- VZr2HfTe8 (No. 10), neutral Te vacancy (Vac_Te) (site 2 of 4), 24-atom cell: r²SCAN+D3(BJ) average outward breathing displacement of the defect's nearest neighbours 0.056 Å, largest host-atom relaxation distance 0.154 Å
- Pb7S3Se3Te (No. 8), neutral Te on the Pb site (Te_Pb) (site 3 of 7), 42-atom cell: HSE06 average outward breathing displacement of the defect's nearest neighbours 0.006 Å, largest host-atom relaxation distance 0.448 Å
- WNbS3Te (No. 6), neutral S vacancy (V_S) (site 2 of 3), 36-atom cell: r²SCAN+D3(BJ) average outward breathing displacement of the defect's nearest neighbours 0.163 Å, largest host-atom relaxation distance 0.302 Å
- Zn5MgSSe5 (No. 6), neutral Mg on the Zn site (Mg_Zn) (site 4 of 5), 24-atom cell: HSE06 average outward breathing displacement of the defect's nearest neighbours 0.064 Å, largest host-atom relaxation distance 0.089 Å
- Ge8SSe7 (No. 8), neutral Ge on the Se site (Ge_Se) (site 3 of 5), 32-atom cell: r²SCAN+rVV10 average outward breathing displacement of the defect's nearest neighbours 0.022 Å, largest host-atom relaxation distance 0.291 Å
- MoSi7C8 (No. 119), neutral C on the Si site (C_Si) (site 2 of 2), 32-atom cell: r2SCAN average outward breathing displacement of the defect's nearest neighbours -0.180 Å, largest host-atom relaxation distance 0.180 Å
- Pb7S5SeTe (No. 8), neutral S vacancy (V_S) (site 3 of 5), 42-atom cell: r2SCAN average outward breathing displacement of the defect's nearest neighbours -0.088 Å, largest host-atom relaxation distance 0.185 Å
- TlIO3 (No. 160), neutral Tl vacancy (V_Tl), 45-atom cell: r2SCAN average outward breathing displacement of the defect's nearest neighbours 0.369 Å, largest host-atom relaxation distance 0.666 Å
- SnZn2SiAs4 (No. 121), neutral Si vacancy (V_Si), 32-atom cell: r2SCAN average outward breathing displacement of the defect's nearest neighbours -0.263 Å, largest host-atom relaxation distance 0.273 Å
- In5AsSb4 (No. 8), neutral In on the Sb site (In_Sb) (site 3 of 4), 30-atom cell: r2SCAN average outward breathing displacement of the defect's nearest neighbours -0.036 Å, largest host-atom relaxation distance 0.065 Å
- Mo3W2Nb (No. 65), neutral W on the Mo site (W_Mo) (next to 4 Mo and 4 W), 36-atom cell: r2SCAN average outward breathing displacement of the defect's nearest neighbours 0.001 Å, largest host-atom relaxation distance 0.002 Å
- Al5In3PAs7 (No. 8), neutral Al on the As site (Al_As) (site 7 of 7), 48-atom cell: r2SCAN average outward breathing displacement of the defect's nearest neighbours 0.100 Å, largest host-atom relaxation distance 0.174 Å